Hf1 Pt1 Rh1 Zn1 [I-4m2, No. 119], neutral zinc-site vacancy (V_Zn), supercell size: 32 atoms by DFT (r2SCAN) => average outward displacement of the defect's nearest neighbors -0.027 Å, maximum host-atom displacement Δr_max 0.124 Å
C2 Ga1 Mn4 Zn1 [P-6m2, No. 187], neutral carbon-site vacancy (V_C), supercell size: 32 atoms by DFT (r2SCAN) => average outward displacement of the defect's nearest neighbors 0.040 Å, maximum host-atom displacement Δr_max 0.051 Å
As2 Sc6 Se1 Te3 [C2/m, No. 12], neutral scandium-site vacancy (V_Sc) (next to 2 As, 1 Se and 3 Te), supercell size: 36 atoms by DFT (r2SCAN) => average outward displacement of the defect's nearest neighbors 0.011 Å, maximum host-atom displacement Δr_max 0.070 Å
Ru9 Ta2 W1 [P4/mmm, No. 123], neutral ruthenium-site vacancy (V_Ru) (site 3 of 4), supercell size: 48 atoms by DFT (r2SCAN) => average outward displacement of the defect's nearest neighbors -0.018 Å, maximum host-atom displacement Δr_max 0.060 Å